## Hf(SeO3)2 (space group R3), at 300 K
r2SCAN+rVV10 results
50% quantile of the κ$_L$-weighted phonon frequency distribution: 47 1/cm
90% quantile of the κ$_L$-weighted phonon frequency distribution: 198 1/cm

## langasite-type Ca$_3$Al$_3$NbSi$_2$O$_{14}$
r²SCAN results
remark: signs depend on the cell's orientation
piezo constant e11: -0.32 C/m2
piezo constant e14: 0.39 C/m2